First-principles data

formula  system  method  remark  reaction energy ΔE_r with non-interacting reactants and non-interacting products [eV]
a Si dangling bond (backed by three Si) near the interface of HfO2 on Si(001)  0.7 Å into the Si from interface 2, the lower (001) face of Si against HfO2, total charge 0, reaction: Si• + H2 → Si-H + H  RPBE  one path at one site in one model; the same calculation in HSE06 missed its lab check  1.37
Si(001) under nitrided SiO₂  Si dangling bond (backed by three Si, a centre of the Pb family) near the interface, 1.0 Å into the Si from interface 1, total charge 0, reaction: Si• + H2 → Si-H + H  r²SCAN+rVV10  one path at one site in one model; the same calculation in HSE06 missed its lab check  1.41